According to r²SCAN, BaAlSn<sub>2</sub> [Cmcm, #63] has an interband part of Im ε(ω) at a photon energy of 0.5 eV of 44, an interband part of Im ε(ω) at a photon energy of 0.75 eV of 21, an interband part of Im ε(ω) at a photon energy of 1 eV of 14, an interband part of Im ε(ω) at a photon energy of 1.25 eV of 12, an interband part of Im ε(ω) at a photon energy of 1.5 eV of 15 and an interband part of Im ε(ω) at a photon energy of 2 eV of 18.
At the r²SCAN level, HoCoC<sub>2</sub> [Amm2, #38] shows an interband part of Im ε(ω) at a photon energy of 0.5 eV of 10, an interband part of Im ε(ω) at a photon energy of 0.75 eV of 23, an interband part of Im ε(ω) at a photon energy of 1 eV of 15, an interband part of Im ε(ω) at a photon energy of 1.25 eV of 15, an interband part of Im ε(ω) at a photon energy of 1.5 eV of 12 and an interband part of Im ε(ω) at a photon energy of 2 eV of 12.
According to r²SCAN, In<sub>3</sub>Ga<sub>9</sub>Sn<sub>2</sub> [Immm, #71] has an interband part of Im ε(ω) at a photon energy of 3 eV of 9.5 and an interband part of Im ε(ω) at a photon energy of 5 eV of 1.7.
According to r²SCAN, CaCu2GaAl [Imm2] has an interband part of Im ε(ω) at a photon energy of 3 eV of 8.9 and an interband part of Im ε(ω) at a photon energy of 5 eV of 5.7.
At the r²SCAN level, Ba<sub>2</sub>Pd<sub>4</sub>Sb<sub>3</sub>P [P-4m2, #115] shows an interband part of Im ε(ω) at a photon energy of 3 eV of 7.1 and an interband part of Im ε(ω) at a photon energy of 5 eV of 7.4.
According to r²SCAN, ZrMoAl6 [P4/mmm] has an interband part of Im ε(ω) at a photon energy of 0.5 eV of 6.0, an interband part of Im ε(ω) at a photon energy of 0.75 eV of 23, an interband part of Im ε(ω) at a photon energy of 1 eV of 19, an interband part of Im ε(ω) at a photon energy of 1.25 eV of 19, an interband part of Im ε(ω) at a photon energy of 1.5 eV of 24 and an interband part of Im ε(ω) at a photon energy of 2 eV of 23.
At the r²SCAN level, BaAu<sub>11</sub>Si [C2/m, #12] shows an interband part of Im ε(ω) at a photon energy of 3 eV of 8.8 and an interband part of Im ε(ω) at a photon energy of 5 eV of 5.2.
At the r²SCAN level, NdPdAs [P6<sub>3</sub>/mmc, #194] shows an interband part of Im ε(ω) at a photon energy of 3 eV of 9.6 and an interband part of Im ε(ω) at a photon energy of 5 eV of 8.4.
According to r²SCAN, Sc<sub>2</sub>NiPd [P4/mmm, #123] has an interband part of Im ε(ω) at a photon energy of 3 eV of 7.8 and an interband part of Im ε(ω) at a photon energy of 5 eV of 12.
According to r²SCAN, Y8SiSe3S3 [R-3m] has an interband part of Im ε(ω) at a photon energy of 3 eV of 4.8 and an interband part of Im ε(ω) at a photon energy of 5 eV of 6.3.
According to r²SCAN, LaNiPdSn2 [P4/nmm] has an interband part of Im ε(ω) at a photon energy of 0.5 eV of 57, an interband part of Im ε(ω) at a photon energy of 0.75 eV of 31, an interband part of Im ε(ω) at a photon energy of 1 eV of 23, an interband part of Im ε(ω) at a photon energy of 1.25 eV of 17, an interband part of Im ε(ω) at a photon energy of 1.5 eV of 19 and an interband part of Im ε(ω) at a photon energy of 2 eV of 11.
According to r²SCAN, AgIn<sub>4</sub>Sn [Fddd, #70] has an interband part of Im ε(ω) at a photon energy of 0.5 eV of 173, an interband part of Im ε(ω) at a photon energy of 0.75 eV of 91, an interband part of Im ε(ω) at a photon energy of 1 eV of 65, an interband part of Im ε(ω) at a photon energy of 1.25 eV of 49, an interband part of Im ε(ω) at a photon energy of 1.5 eV of 36 and an interband part of Im ε(ω) at a photon energy of 2 eV of 17.
According to r²SCAN, CuTe [C2/m, #12] has an interband part of Im ε(ω) at a photon energy of 3 eV of 2.0 and an interband part of Im ε(ω) at a photon energy of 5 eV of 12.
At the r²SCAN level, Cu3Au12Zn [P4/mmm] shows an interband part of Im ε(ω) at a photon energy of 3 eV of 9.6 and an interband part of Im ε(ω) at a photon energy of 5 eV of 4.6.
According to r²SCAN, Mg<sub>5</sub>Ga [Cmmm, #65] has an interband part of Im ε(ω) at a photon energy of 0.5 eV of 74, an interband part of Im ε(ω) at a photon energy of 0.75 eV of 70, an interband part of Im ε(ω) at a photon energy of 1 eV of 68, an interband part of Im ε(ω) at a photon energy of 1.25 eV of 53, an interband part of Im ε(ω) at a photon energy of 1.5 eV of 36 and an interband part of Im ε(ω) at a photon energy of 2 eV of 14.
At the r²SCAN level, CaLaPd<sub>5</sub>Si<sub>2</sub> [P4/mmm, #123] shows an interband part of Im ε(ω) at a photon energy of 3 eV of 8.0 and an interband part of Im ε(ω) at a photon energy of 5 eV of 7.0.
At the r²SCAN level, YScCu<sub>2</sub>Sn<sub>2</sub> [P3m1, #156] shows an interband part of Im ε(ω) at a photon energy of 0.5 eV of 1.5, an interband part of Im ε(ω) at a photon energy of 0.75 eV of 8.4, an interband part of Im ε(ω) at a photon energy of 1 eV of 20, an interband part of Im ε(ω) at a photon energy of 1.25 eV of 15, an interband part of Im ε(ω) at a photon energy of 1.5 eV of 17 and an interband part of Im ε(ω) at a photon energy of 2 eV of 28.
At the r²SCAN level, USiSe [I4/mmm, #139] shows an interband part of Im ε(ω) at a photon energy of 0.5 eV of 38, an interband part of Im ε(ω) at a photon energy of 0.75 eV of 16, an interband part of Im ε(ω) at a photon energy of 1 eV of 13, an interband part of Im ε(ω) at a photon energy of 1.25 eV of 12, an interband part of Im ε(ω) at a photon energy of 1.5 eV of 13 and an interband part of Im ε(ω) at a photon energy of 2 eV of 12.
At the r2SCAN+rVV10 level, La<sub>3</sub>Pt<sub>2</sub> [R-3m, #166] shows an interband part of Im ε(ω) at a photon energy of 0.5 eV of 47, an interband part of Im ε(ω) at a photon energy of 0.75 eV of 47, an interband part of Im ε(ω) at a photon energy of 1 eV of 41, an interband part of Im ε(ω) at a photon energy of 1.25 eV of 34, an interband part of Im ε(ω) at a photon energy of 1.5 eV of 27 and an interband part of Im ε(ω) at a photon energy of 2 eV of 13.
According to r²SCAN, Sr<sub>3</sub>GaAlGe<sub>2</sub> [Imm2, #44] has an interband part of Im ε(ω) at a photon energy of 3 eV of 12 and an interband part of Im ε(ω) at a photon energy of 5 eV of 6.0.
At the r²SCAN level, AgZnAl<sub>2</sub> [R-3m, #166] shows an interband part of Im ε(ω) at a photon energy of 0.5 eV of 157, an interband part of Im ε(ω) at a photon energy of 0.75 eV of 93, an interband part of Im ε(ω) at a photon energy of 1 eV of 50, an interband part of Im ε(ω) at a photon energy of 1.25 eV of 36, an interband part of Im ε(ω) at a photon energy of 1.5 eV of 27 and an interband part of Im ε(ω) at a photon energy of 2 eV of 25.
At the r²SCAN level, CuAgAu2 [I4/mmm] shows an interband part of Im ε(ω) at a photon energy of 0.5 eV of 48, an interband part of Im ε(ω) at a photon energy of 0.75 eV of 18, an interband part of Im ε(ω) at a photon energy of 1 eV of 13, an interband part of Im ε(ω) at a photon energy of 1.25 eV of 6.0, an interband part of Im ε(ω) at a photon energy of 1.5 eV of 2.7 and an interband part of Im ε(ω) at a photon energy of 2 eV of 3.8.
According to r²SCAN, Zr<sub>5</sub>Ge<sub>2</sub> [C2/c, #15] has an interband part of Im ε(ω) at a photon energy of 0.5 eV of 59, an interband part of Im ε(ω) at a photon energy of 0.75 eV of 52, an interband part of Im ε(ω) at a photon energy of 1 eV of 40, an interband part of Im ε(ω) at a photon energy of 1.25 eV of 28, an interband part of Im ε(ω) at a photon energy of 1.5 eV of 24 and an interband part of Im ε(ω) at a photon energy of 2 eV of 19.
At the r²SCAN level, ZrRuSn [P-62m, #189] shows an interband part of Im ε(ω) at a photon energy of 0.5 eV of 15, an interband part of Im ε(ω) at a photon energy of 0.75 eV of 14, an interband part of Im ε(ω) at a photon energy of 1 eV of 19, an interband part of Im ε(ω) at a photon energy of 1.25 eV of 17, an interband part of Im ε(ω) at a photon energy of 1.5 eV of 16 and an interband part of Im ε(ω) at a photon energy of 2 eV of 24.
According to r²SCAN, Zr<sub>2</sub>Ru<sub>5</sub>B<sub>2</sub>P [P4/mbm, #127] has an interband part of Im ε(ω) at a photon energy of 3 eV of 23 and an interband part of Im ε(ω) at a photon energy of 5 eV of 14.
According to r²SCAN, YMoC<sub>2</sub> [Pnma, #62] has an interband part of Im ε(ω) at a photon energy of 0.5 eV of 54, an interband part of Im ε(ω) at a photon energy of 0.75 eV of 33, an interband part of Im ε(ω) at a photon energy of 1 eV of 18, an interband part of Im ε(ω) at a photon energy of 1.25 eV of 15, an interband part of Im ε(ω) at a photon energy of 1.5 eV of 21 and an interband part of Im ε(ω) at a photon energy of 2 eV of 18.
At the r²SCAN level, Zr<sub>6</sub>SnBi [Amm2, #38] shows an interband part of Im ε(ω) at a photon energy of 3 eV of 15 and an interband part of Im ε(ω) at a photon energy of 5 eV of 11.
At the r²SCAN level, CrFeRh<sub>4</sub>Ga<sub>2</sub> [P4/mmm, #123] shows an interband part of Im ε(ω) at a photon energy of 0.5 eV of 47, an interband part of Im ε(ω) at a photon energy of 0.75 eV of 32, an interband part of Im ε(ω) at a photon energy of 1 eV of 28, an interband part of Im ε(ω) at a photon energy of 1.25 eV of 29, an interband part of Im ε(ω) at a photon energy of 1.5 eV of 30 and an interband part of Im ε(ω) at a photon energy of 2 eV of 26.
According to r²SCAN, Mg<sub>2</sub>Rh<sub>4</sub>AlSn [P4/mmm, #123] has an interband part of Im ε(ω) at a photon energy of 0.5 eV of 16, an interband part of Im ε(ω) at a photon energy of 0.75 eV of 19, an interband part of Im ε(ω) at a photon energy of 1 eV of 24, an interband part of Im ε(ω) at a photon energy of 1.25 eV of 26, an interband part of Im ε(ω) at a photon energy of 1.5 eV of 24 and an interband part of Im ε(ω) at a photon energy of 2 eV of 18.
According to r2SCAN+rVV10, Y8AuTe4Se3 [R-3m, #166] has an interband part of Im ε(ω) at a photon energy of 0.5 eV of 32, an interband part of Im ε(ω) at a photon energy of 0.75 eV of 36, an interband part of Im ε(ω) at a photon energy of 1 eV of 22, an interband part of Im ε(ω) at a photon energy of 1.25 eV of 13, an interband part of Im ε(ω) at a photon energy of 1.5 eV of 9.0 and an interband part of Im ε(ω) at a photon energy of 2 eV of 6.8.
According to r²SCAN, Cu<sub>4</sub>ZnSi [Cmcm, #63] has an interband part of Im ε(ω) at a photon energy of 0.5 eV of 117, an interband part of Im ε(ω) at a photon energy of 0.75 eV of 48, an interband part of Im ε(ω) at a photon energy of 1 eV of 30, an interband part of Im ε(ω) at a photon energy of 1.25 eV of 22, an interband part of Im ε(ω) at a photon energy of 1.5 eV of 15 and an interband part of Im ε(ω) at a photon energy of 2 eV of 11.
At the r²SCAN level, Ba<sub>4</sub>SrPa<sub>3</sub>O<sub>12</sub> [Im-3m, #229] shows an interband part of Im ε(ω) at a photon energy of 3 eV of 0.06 and an interband part of Im ε(ω) at a photon energy of 5 eV of 0.39.